Al₂GaN₄Sc (space group Pmm2), +4.5% biaxial strain in (001), no Poisson relaxation by PET-OMat-S (machine-learned potential) → energy relative to the unstrained cell 50.38 meV/atom, mean in-plane stress, positive in tension 13.82 GPa
Cl₆SnZr (space group R-3), +1.6% [0001] uniaxial strain by LDA → energy relative to the unstrained cell 0.463 meV/atom, uniaxial stress, positive in tension 0.407 GPa
B₃N₂P (space group Imm2), (100) in-plane biaxial strain of -0.5% by GFN1-xTB (tight binding) → energy relative to the unstrained cell 0.873 meV/atom, mean in-plane stress, positive in tension -3.623 GPa
NbAs2 (space group C2/m), -1.5% biaxial strain in the (100) plane by N12 → energy relative to the unstrained cell 7.766 meV/atom, mean in-plane stress, positive in tension -4.633 GPa
Ca₄SSe₃ (space group Cmmm), -3.6% biaxial strain in (001), no Poisson relaxation by PET-OMAD-S (machine-learned potential) → energy relative to the unstrained cell 27.58 meV/atom, mean in-plane stress, positive in tension -5.460 GPa
InGaS2 (space group R3m), +1% uniaxial strain along [0001], other dimensions held by LDA → energy relative to the unstrained cell 0.272 meV/atom, uniaxial stress, positive in tension 0.354 GPa
Cd3STe2 (space group Imm2), -1% biaxial strain in the (001) plane by Stillinger-Weber (force field) → energy relative to the unstrained cell 1.367 meV/atom, mean in-plane stress, positive in tension -0.713 GPa
hexagonal boron nitride, (0001) in-plane biaxial strain of -2.4% by r2SCAN+rVV10 → energy relative to the unstrained cell 38.67 meV/atom, mean in-plane stress, positive in tension -30.67 GPa
CdF₆Tl₂Zn (space group P4/mmm), +2.4% biaxial strain in (001), no Poisson relaxation by PBEsol → energy relative to the unstrained cell 8.585 meV/atom, mean in-plane stress, positive in tension 3.442 GPa
B19 IrW, (010) in-plane biaxial strain of -0.75% by SevenNet-0 (machine-learned potential) → energy relative to the unstrained cell 2.271 meV/atom, mean in-plane stress, positive in tension -3.052 GPa
orthorhombic yttrium indate, (010) in-plane biaxial strain of -1.6% by PET-OMat-S+D3(BJ) (machine-learned potential) → energy relative to the unstrained cell 4.872 meV/atom, mean in-plane stress, positive in tension -3.699 GPa
ScInN2 (space group C2/m), +2.4% uniaxial strain along [001], other dimensions held by PET-OMat-S (machine-learned potential) → energy relative to the unstrained cell 6.532 meV/atom, uniaxial stress, positive in tension 6.919 GPa